DFT results

We ran r²SCAN on an As atom occupying an Al lattice site in zinc-blende aluminum phosphide (F4̄3m) (neutral charge state) and found that its arsenic–phosphorus distance for the 4 closest phosphorus neighbors is 2.51 angstrom and its spring constant along the As–P axis for each of the 4 nearest P atoms is 3.6 eV/Å².